Simulation summary

[HSE06 hybrid DFT] (11-20)-oriented CuGeAsSe surface in R3m, #160, 7.9 Å thick film: E_vac − E_VBM = 5.52 eV
[r2SCAN+D3(BJ)-ATM] (010)-oriented CuAl2Se3I surface in Cm, #8, 7.8 Å thick film: E_vac − E_VBM = 5.23 eV
[HSE06 hybrid DFT] (11-20)-oriented BaMnWO6 surface in P312, #149, 7.6 Å thick film: E_vac − E_VBM = 7.26 eV
[DFT (PBEsol)] (110)-oriented PbSn2S2Se surface in Cmc21, #36, 5.7 Å thick film: E_vac − E_VBM = 4.92 eV
[r2SCAN meta-GGA] (010)-oriented Cs2PdS2 surface in Immm, #71, 11.0 Å thick film: E_vac − E_VBM = 3.82 eV
[HSE06 hybrid DFT] potassium trifluoromanganate (KMnF3), thin film exposing the (100) face, ~9 Å thick, outermost F replaced by Cl: E_vac − E_VBM = 6.99 eV
[r2SCAN meta-GGA] Fe2P2O7 in C2/m, (010) surface, 8.0 Å film: E_vac − E_VBM = 4.22 eV
[r2SCAN+rVV10] (100)-oriented Ba4PI5 surface in C2/m, #12, 10.1 Å thick film: E_vac − E_VBM = 4.85 eV
[r2SCAN+SOC] (100)-oriented Y2Sc2AlN5 surface in C2/m, #12, 14.1 Å thick film: E_vac − E_VBM = 2.78 eV
[r2SCAN meta-GGA] Au2BrI in P42cm, #101, atomically thin sheet, 4-layer (remark: doubtful): E_vac − E_VBM = 3.50 eV
[DFT (PBEsol)] Li6AsSb in P-6m2, (11-20) surface, 11.2 Å film: E_vac − E_VBM = 4.21 eV
[DFT (PBEsol)] (111)-oriented cubic dimagnesium germanide surface, 7.4 Å thick film: E_vac − E_VBM = 3.41 eV